DFT results

ZnMoN2 (space group P63/mmc) | DFT (r2SCAN) | ΔHf -0.4 eV/atom
KNiBrCl2 (space group P4/mmm) | r2SCAN+U+rVV10 | ΔHf -1.4 eV/atom
Rb2FeF6 (space group C2/m) | r2SCAN+U | ΔHf -2.7 eV/atom
La2Cu11Zn6 (space group R-3m) | DFT (r2SCAN) | ΔHf -0.2 eV/atom
LiSc4Si3 (space group P-31m) | DFT (PBE) | ΔHf -0.6 eV/atom
double perovskite Sr2MgOsO6 | hybrid DFT (HSE06) | ΔHf -2.2 eV/atom
NiHf2Te4 (space group Cm) | r2SCAN+rVV10 | ΔHf -0.9 eV/atom
KAu2As (space group I41/amd) | r2SCAN+rVV10 | ΔHf -0.2 eV/atom
BaPd3As2Te2 (space group R-3m) | r2SCAN+rVV10 | ΔHf -0.7 eV/atom
MnP2 (space group Pnnm) | DFT (r2SCAN) | ΔHf -0.4 eV/atom
AlBO3 (space group P21/c) | r2SCAN0 | ΔHf -3.0 eV/atom
LaI2 (space group P-3m1) | r2SCAN+rVV10 | ΔHf -1.6 eV/atom
LaRhGe (space group Pnma) | DFT (r2SCAN) | ΔHf -1.0 eV/atom
LiInS2 (space group R-3m) | DFT (r2SCAN) | ΔHf -1.1 eV/atom
H2SiO (space group Cmcm) | r2SCAN+D4 | ΔHf -1.1 eV/atom
PbEu2SnTe4 (space group P4/mmm) | r2SCAN+rVV10 | ΔHf -1.2 eV/atom